Simulation summary

Crystal; Space group; Functional; Result
C17H14N2O; P-1; r2SCAN+rVV10; "band-gap shift per unit pressure -65.2 meV/GPa; calculated volume deformation potential of the band gap a_V 0.76 eV; calculated V(∂E_g^dir/∂V) 0.65 eV; B 11.6 GPa"
NiMnIn2O6; P21/c; r2SCAN+U; "band-gap shift per unit pressure 16.7 meV/GPa; calculated volume deformation potential of the band gap a_V -3.16 eV; calculated V(∂E_g^dir/∂V) -3.03 eV; logarithmic derivative of the magnetic moment with respect to volume 0.26; B 189 GPa"